Y on Zr's site in ZrSiO4 (space group I41/amd) (charge 0, spin 1/2, about C1 symmetry, nucleus: O with 1 Si at 1.66 Å and 2 Zr at 2.22 to 2.29 Å, 2.32 Å from the atom with the most spin) was studied in r2SCAN on HSE06 geometries (remark: the defect's images may have set the spin's place; the sign means little, as η is near 1), where its ¹⁷O C_Q equals 3.81 MHz.